1. (Sb0.75Rh0.25)2Te3 (space group R-3m), random mixed crystal: r²SCAN+rVV10 formation energy from the elements -0.17 eV/atom
2. SrGeTeO6 (space group P312), Te self-interstitial, at the defect's most favorable μ limit: r²SCAN with HSE06 band edges (remark: further charges may be stable) formation energy at the VBM for charge state +4 -5.75 eV, formation energy at the VBM for charge state +3 -3.73 eV, formation energy at the VBM for charge state +2 -1.49 eV, formation energy at the VBM for charge state +1 1.59 eV, formation energy at the VBM for charge state 0 5.32 eV
3. ordered In0.5Al0.5Sb (space group P-4m2), missing Sb atom: HSE06 (remark: further charges may be stable) charge-state transition level (0/1+) referenced to the VBM 0.79 eV, charge-state transition level (0/1+) under the CBM 0.46 eV, charge-state transition level (1−/0) referenced to the VBM 0.80 eV, charge-state transition level (1−/0) under the CBM 0.46 eV, charge-state transition level (3−/1−) referenced to the VBM 1.23 eV, charge-state transition level (3−/1−) under the CBM 0.03 eV
4. Li3DySb2 (space group P-3m1), Li on Dy's site: HSE06 (remark: further charges may be stable; 4f levels left out) charge-state transition level (1−/0) referenced to the VBM 0.00 eV, charge-state transition level (1−/0) under the CBM 0.12 eV, charge-state transition level (2−/1−) referenced to the VBM 0.02 eV, charge-state transition level (2−/1−) under the CBM 0.10 eV
5. Ca2MgWO6 (space group P21/c), Al replacing Mg, at the defect's most favorable μ limit: r²SCAN with HSE06 band edges (remark: further charges may be stable) defect formation enthalpy with the Fermi energy at midgap -1.15 eV
6. MnCo2Ga3 (space group P4/mmm), (001) slab, terminated by half a layer of Mn over Ga: r2SCAN directionally averaged tensile surface stress -0.5 N/m
7. spinel Mg2GeO4, (110) slab, terminated by half a layer of MgO2 over MgGeO2: r2SCAN shift of the outer O atoms toward the vacuum, relative to the slab midplane -0.06 Å, shift of the outer Mg atoms toward the vacuum, relative to the slab midplane 0.00 Å
8. ordered HgTe0.8Se0.2 (space group R3m), (10-11) slab, terminated by half a layer of Hg over Te, Hg, Te, Hg, Te, Hg and Se: r²SCAN+rVV10 work function φ 4.92 eV
9. Ti3SnO8 (space group Immm), missing Ti atom, 2a site at (0, 0, 0): r²SCAN with HSE06 band edges (remark: further charges may be stable; By its imaginary polar vibration the perfect crystal would distort at 0 K, and these numbers are for the undistorted form) N_unpaired (q = +1) 1, N_unpaired (q = -4) 0.00
10. zinc blende CdTe (space group F-43m), Cl hopping between interstitial positions, q = -1: HSE06 3D migration barrier 0.81 eV
11. BiSbTe3 (space group P21/m), (10-2) slab, terminated by Te over BiTe, Sb and Te: r²SCAN+rVV10 shift of the outer Te atoms toward the vacuum, relative to the slab midplane 0.24 Å
12. Fe3NiN (space group Pm-3m), (100) surface, ending in Fe2N over FeNi: r2SCAN work function φ 4.27 eV